Fe$_5$Co$_4$Ge(001) slab [C2/m]; r2SCAN meta-GGA; surface energy γ: 2.47 J m⁻²
Ti2NiSi2 [C2/m]; r2SCAN meta-GGA; calculated E$_{gap}$: 0.00 eV
GaV2O4 [I41/amd]; r2SCAN+U; theoretical density: 5.32 g/cm3; energy relative to the most stable decomposition products: -44 meV per atom; electronic density of states at the Fermi level N(E$_F$): 0.13 per eV per atom
Ti3SiC [Cmcm]; r2SCAN meta-GGA; net spin moment: 0.00 Bohr magnetons per atom
Pd$_4$Au$_4$Cd [I4/mmm]; r2SCAN meta-GGA; volume: 16.4 A^3/atom
CsBiO2 [C2/c]; r2SCAN meta-GGA; reaction energy for O$_2$ evolution: 4.71 eV per molecule; first-step weight loss due to O$_2$ release: 6.0 %
Fe$_4$Ni [R-3m]; r2SCAN meta-GGA; rigidity modulus: 82 GPa; elastic modulus: 213 GPa
CsMgBr3 [P63/mmc], (30-31) surface; r2SCAN+rVV10; surface energy γ: 0.25 J m⁻²
CuBeGaSe$_3$(010) slab [Cc]; r2SCAN+rVV10; surface energy γ: 0.61 J m⁻²
Na$_2$Mn$_2$S$_3$ [C2/c]; r2SCAN+DMFT at 600 K, paramagnetic; max. local √⟨m_z²⟩ (DMFT): 4.75 μB; maximum persistent local moment μ$_{loc}$ (one Cartesian component, paramagnetic DMFT): 4.72 μB; calculated energy gap of the paramagnetic state from dynamical mean-field theory: 3.12 eV
Li$_9$NS$_3$ [Pm-3m]; r2SCAN meta-GGA; net spin moment: 0.00 Bohr magnetons per atom
olivine iron(III) phosphate, double counting: following, bands: pbesol, kelvin: 600; PBEsol+DMFT at 600 K, paramagnetic; calculated energy gap of the paramagnetic state from dynamical mean-field theory: 4.9 eV; maximum persistent local moment μ$_{loc}$ (one Cartesian component, paramagnetic DMFT): 4.74 μB; max. local √⟨m_z²⟩ (DMFT): 4.77 μB
SrCu$_6$As$_4$ [P-6m2]; optB86b-vdW; formation energy: -0.15 eV/atom
YbPdSn$_2$ [Cmcm]; r2SCAN meta-GGA; theoretical density: 9.46 g/cm3; energy relative to the most stable decomposition products: -2 meV per atom; cohesive energy: 3.86 eV/atom; electronic density of states at the Fermi level N(E$_F$): 0.49 per eV per atom
Cd$_5$Te$_4$Se [I-4]; G0W0@r2SCAN (with r2SCAN's spin-orbit coupling added); calculated minimum direct band gap (G0W0+SOC): 1.49 eV; calculated E$_g$,dir − E$_g$ (G0W0+SOC): 0.00 eV
CaLaMgTaO$_6$ [P2$_1$]; r2SCAN meta-GGA; net spin moment: 0.00 Bohr magnetons per atom